Calculated properties

Crystal & Case & Method & Remark & Isotropic hyperfine parameter a for In-115 [MHz] & Smallest-magnitude principal value of the ¹¹⁵In hyperfine tensor [MHz] & Middle eigenvalue of the In-115 hyperfine matrix (ordered by magnitude) [MHz] & A$_{max}$(¹¹⁵In) (hyperfine principal value of largest magnitude) [MHz] \\
\hline
amorphous InGaZnO4 of low density (4.75 g/cm³) & In atom (neighbours O at 2.09, 2.11, 2.14, 2.14 and 2.29 Å; nearest metal Ga at 3.08 Å; 3.05 Å from the defect) at an O vacancy holding two H (charge +1; as H2; the missing O was bonded to 1 Ga and 2 Zn; nearest metals Ga at 1.8 Å, Zn at 2.6 Å, Zn at 2.8 Å, In at 3.1 Å and Ga at 3.7 Å) & HSE06 on r2SCAN geometries & not checked against measurements; a learned potential made the glass; the structure isn't a minimum in HSE06; this method's Ga and In couplings were 30 to 70% too small in two measured radicals; the isotropic part lacks core polarization; this form is never the stable one in HSE06 & -17.0 & -13.8 & -17.8 & -19.3 \\
a-InGaZnO (In:Ga:Zn = 5:1:6) & In atom (neighbours O at 2.04, 2.05, 2.06 and 2.07 Å; nearest metal Zn at 3.10 Å; 4.34 Å from the defect) at an O vacancy holding one H (charge 0; as H on metal; the missing O was bonded to 1 In and 3 Zn; nearest metals Zn at 1.9 Å, Zn at 2.0 Å, In at 2.2 Å, Zn at 2.2 Å and Zn at 3.1 Å) & r2SCAN meta-GGA & not checked against measurements; a learned potential made the glass; it may ionize in a larger cell; this method's Ga and In couplings were 30 to 70% too small in two measured radicals; the isotropic part lacks core polarization; this form is never the stable one in HSE06 & 285 & 281 & 282 & 291 \\
amorphous In-Ga-Zn oxide (In:Ga:Zn = 4:1:1) & In atom (neighbours O at 2.01, 2.12, 2.16, 2.16 and 2.21 Å; nearest metal In at 3.08 Å; 3.91 Å from the defect) at an O vacancy (charge +1; the missing O was bonded to 3 In and 1 Zn; nearest metals In at 2.2 Å, In at 2.3 Å, Zn at 2.6 Å, In at 2.6 Å and Ga at 3.3 Å) & HSE06 on r2SCAN geometries & not checked against measurements; a learned potential made the glass; it may ionize in a larger cell; this method's Ga and In couplings were 30 to 70% too small in two measured radicals; the isotropic part lacks core polarization; this form is never the stable one in HSE06 & 205 & 203 & 204 & 209 \\
a-InGaZnO (In:Ga:Zn = 3:2:1) & In atom (neighbours O at 2.09, 2.18, 2.19, 2.25, 2.30 and 2.37 Å; nearest metal Ga at 3.03 Å; 3.36 Å from the defect) at an O vacancy (charge +1; the missing O was bonded to 1 In, 1 Ga and 1 Zn; nearest metals In at 2.2 Å, Ga at 2.5 Å, Zn at 2.6 Å, Zn at 2.7 Å and In at 3.4 Å) & r2SCAN meta-GGA & not checked against measurements; a learned potential made the glass; it may ionize in a larger cell; this method's Ga and In couplings were 30 to 70% too small in two measured radicals; the isotropic part lacks core polarization; this form is never the stable one in HSE06 & 258 & 256 & 257 & 259 \\